r²SCAN+rVV10 run on tetragonal Sn(100) deposited on cubic SrS(100) finished: d_min (film–substrate) = 2.75 angstrom, interface dipole = 0.885 eV
r²SCAN+rVV10 run on α-Al(111) deposited on cubic HfO2(111) finished: d_min (film–substrate) = 1.90 angstrom, interface dipole = 0.313 eV
r²SCAN+rVV10 run on R-3m HgIn(10-14) on Pmc21 AlGaN2(010) [wurtzite (10-10)] finished: d_min (film–substrate) = 2.22 angstrom, interface dipole = -0.315 eV
r²SCAN+rVV10 run on rhombohedral PdCoO2(0001) deposited on tetragonal SnO2(101) finished: d_min (film–substrate) = 1.98 angstrom, interface dipole = -1.97 eV